Computed values

Crystal; Symmetry; Case; Method; Remark; Result
gaseous B(OMe)3⁺; -; doublet, cation of: trimethoxyborane; ωB97X-D3(BJ); -; "shortest distance from the central boron atom to a ligand oxygen atom 1.318 Å; longest centre–ligand distance r_max(B–O) 1.507 Å; smallest angle between two B–O bonds at the same B atom 113 deg; largest oxygen–boron–oxygen bond angle 130 deg"
wurtzite AlN with 4.17% In and 4.17% La on the cation sublattice; -; zero stress, one Al₄₄In₂La₂N₄₈ special quasirandom structure (SQS); DFT-LDA; the same calculation in r2SCAN+rVV10 missed its lab check; electromechanical coupling coefficient k_t² 7.4 %
3C-carborundum; No. 216; S_{C} center, charge state +2, free-carrier scattering neglected, defect concentration 1 × 10²⁰ cm⁻³; r²SCAN + T-matrix and Boltzmann transport; "this method missed its lab check on dopants that give free carriers; the defect's scattering is probably a little low; may not be converged in the phonon mesh"; "κL at 200 K 527 W/m-K; κL at 400 K 233 W/m-K; κL at 600 K 155 W/m-K"
aqueous [In(C2H4NO2)(H2O)4]²⁺; -; "octahedral, singlet, ligand bound by 1 amine N and 1 carboxyl O; ligand, in any protonation state: glycinate"; B3LYP-D4/C-PCM with no outer waters; -; "In–O(carboxyl) bond length 2.143 Å; In–N(amine) distance 2.230 Å; shortest In–OH2 bond length 2.208 Å; longest In–O(H2O) bond 2.238 Å"
SiO2 on Si(001); -; "Si atom (bonded to 1 N at 1.72 Å and 3 Si at 2.34 to 2.42 Å; bonded to the added N; 0.7 Å into the Si from the interface) at a Si dangling bond (backed by three Si, a model of the Pb1 centre) with added NH2 (charge 0; 0.6 Å into the amorphous SiO2 from the interface) in a stack"; HSE06 ΔSCF; "atoms' shifts narrowly missed their lab check; one small model of the interface; the frozen core made Si's shifts 12% too large in test molecules"; ΔEB(Si 2p) referenced to the mean EB inside the Si without the defect 0.46 eV
amorphous In-Ga-Zn oxide (In:Ga:Zn = 2:2:1); -; "O atom (bonded to 1 In and 2 Ga; 2.83 Å from the defect) at interstitial H (charge -1; as a hydroxyl; nearest metals Zn at 2.2 Å, In at 2.5 Å, In at 2.6 Å, Ga at 2.7 Å and Zn at 2.7 Å)"; r2SCAN meta-GGA; "such values missed their lab check; a learned potential made the glass; metals trap two of the electrons, and in HSE06 such forms are almost never as stable as charge +1; includes a lasting rearrangement of the glass"; "¹⁷O quadrupolar coupling constant C_Q 6.29 MHz; EFG asymmetry parameter η 0.05"
Ta₃N₅ (tritantalum pentanitride); No. 63; Coᵢ center; r2SCAN meta-GGA; -; "Bader charge on Co for defect charge state q = +4 1.17 e; Bader charge on Co for defect charge state q = +3 1.09 e; Bader charge on Co for defect charge state q = +1 0.75 e; Bader charge on Co for defect charge state q = 0 0.56 e"
hydroxylated wurtzite ZnO(0001), with 5.6 bridging OH per nm²; -; reaction O-H* + SiH3(NiPr2) → O-SiH3* + HNiPr2 (first ligand exchange), 1.08 nm² cell; RPBE//r²SCAN+rVV10; "r2SCAN+rVV10 missed its lab check on barriers; a barrierless path may exist; other bonds change too; the polar slab has an unscreened field"; "barrier height referenced to the adsorbed state 0.48 eV; maximum uphill energy along the full pathway through desorption, from any state to any later one 0.48 eV"
Si(100)-(2×1), with one Cl on each dimer atom; -; reaction Cl* + Si2H6 → H* + SiH2(SiH3)Cl, 1.18 nm² cell; r²SCAN+rVV10; "this method missed its lab check on barriers; a lower, reacted state exists"; surface reaction barrier starting from the adsorbed state 1.58 eV
anion dissociation (SbCl₅⁻ → SbCl₄⁻ + Cl, gas phase); -; -; ωB97M-V//ωB97X-D3(BJ); not checked against measurements; ΔE of dissociation at 0 K 1.53 eV
4-layer MoSe₂ slab with the stacking sequence AbA BcB CbC AcA; -; stacking sequence read from the bottom up, capital letters denote anions; optB86b-vdW; not checked against measurements; calculated E_gap 1.0 eV
InP (indium(III) phosphide); -; Oᵢ center, charge state 0; r2SCAN meta-GGA; "such values missed their lab check, which had only other elements; one k-point can split like atoms by about 0.3 eV"; "initial-state P 2p core-level shift ΔEB with respect to the perfect crystal for the atom at 4.3 Å from the defect centre 0.02 eV; initial-state In 3d core-level shift ΔEB with respect to the perfect crystal for the atom at 4.4 Å from the defect centre 0.04 eV; initial-state P 2p core-level shift ΔEB with respect to the perfect crystal for the atom at 4.4 Å from the defect centre 0.02 eV; initial-state P 2p core-level shift ΔEB with respect to the perfect crystal for the atom at 5.1 Å from the defect centre -0.10 eV; initial-state In 3d core-level shift ΔEB with respect to the perfect crystal for the atom at 5.4 Å from the defect centre -0.09 eV"
gas-phase protolysis MoO2Br2 + HN(CH3)2 → MoO2(N(CH3)2)Br + HBr; -; -; PBE0-D3(BJ)//ωB97X-D3(BJ); the same calculation in ωB97M-V missed its lab check on activation energies; enthalpic barrier at 298 K from infinitely separated reactants along the singlet reaction path 25.9 kJ/mol
gaseous RuI2(CO)3; -; name: tricarbonyldiiodoruthenium; ωB97M-V//ωB97X-D3(BJ); -; "energy change on relaxation and rearrangement of the cation after vertical ionization -0.54 eV; negative-ion energy change on relaxing from the neutral's geometry -0.33 eV"
Σ19 (116)[1-10] symmetric tilt grain boundary in bcc Nb; -; -; r2SCAN meta-GGA; -; closest Nb-Nb approach 2.50 Å
a-InGaZnO₄; -; Ga atom (bonded to 5 O at 1.83 to 2.09 Å), non-defective cell, melt-quench realization 8; LAK on r²SCAN geometries; "such values missed their lab check; a learned potential made the glass"; C_Q (e²qQ/h) of ⁷¹Ga -11.6 MHz
In-Ga-Zn oxide (amorphous, 2:1:1 metal atomic ratio); -; O atom (bonded to 1 In and 2 Ga at 1.84 to 2.06 Å), non-defective cell, melt-quench realization 3; HSE06 on r²SCAN geometries; "such values missed their lab check; a learned potential made the glass"; ¹⁷O quadrupolar coupling constant C_Q 5.51 MHz
gaseous ReO2F3⁻; -; doublet, anion of: trifluorodioxorhenium; ωB97X-D3(BJ); -; "zero-point energy EZP 0.342 eV; min. harmonic vib. freq. 149 cm^-1; highest vibrational frequency in the harmonic approximation 1047 cm^-1"
HCl on the Co/Si-terminated CoSi(100) surface at an initial Si adatom coverage of 16.2 nm⁻²; -; slab cell with a surface area of 1.17 nm²; r²SCAN+rVV10//rev-vdW-DF2; "the same calculation in rev-vdW-DF2 missed its lab check on clean surfaces; the surface itself rearranges; the layer rearranges into a lower form than its reference; the layer is metastable; the slab's lower magnetic state isn't used; it binds differently on the clean surface"; adsorption energy penalty vs. the clean surface (positive = weaker binding) -0.21 eV
Mo solute at the Σ3 (112)[11̄0] STGB in fcc Rh; -; most stable site, solute coverage of 1 atom per 0.71 nm²; r2SCAN meta-GGA; -; "smallest Mo-Rh spacing around the Mo solute 2.56 Å; Bader partial charge of the Mo impurity atom 1.06 e; Voronoi cell volume of the Mo solute 13.7 Å3"
polar orthorhombic (Pca21) Hf0.5Zr0.5O2; -; (001) film at +1% biaxial strain, one quasi-random Hf16Zr16O64 cell, uniform polarization reversal with oxygen crossing the cation planes, through Pbcm; r2SCAN meta-GGA; not checked against measurements; "barrier height for polarization switching 168.3 meV per formula unit; c-axis spontaneous polarization, half the polarization change on switching 70.1 μC cm⁻²"
trisilylamine adsorbed on bare cubic TaN(100), distorted; -; non-dissociative adsorption, θ = 0.65 nm⁻²; r²SCAN+rVV10; "this method missed its lab check; the thin slab distorts; the surface is metastable, as it has a lower form; at best metastable, as a reacted form is lower in r2SCAN+rVV10; a bond of the surface opens"; ΔE_ads (negative means binding) -2.79 eV
AlN (wurtzite), Cr content 50% of cation sites; -; cell relaxed to zero stress, single Al₂₄Cr₂₄N₄₈ SQS, all units switched together via the layered hexagonal phase; r²SCAN+rVV10; "not checked against measurements; an electronic state is unsure; a structure has almost no gap, so the k-mesh may be too coarse"; energy of the switched state relative to the initial state, with the dopant sites unchanged 0.1 meV per formula unit
gas-phase reaction Co(EtCp)2 → Co + [CH3][CH2][C]1[CH][CH][CH][CH]1[CH]1[CH][CH][CH][C]1[CH2][CH3]; -; -; rev-vdW-DF2//PBE0-D3(BJ); "the same calculation in ωB97M-V missed its lab check on main-group barriers; the saddle lies below the separated products; a ground state's spin is unsure; a bond opens before this saddle, over an unknown barrier; the products need a change of spin"; Eyring activation enthalpy at 298 K (single step) 252.5 kJ/mol